Calculated properties

Task: estimate the DFT-LDA result for Si$_{4}$Ge$_{2}$CSn [P3m1, No. 156] (remark: doubtful: it includes the strain energy of another functional's geometry).
Answer: energy of mixing from Si4Ge3Sn and Si4C3Sn in the P3m1 structure 176.2 meV/atom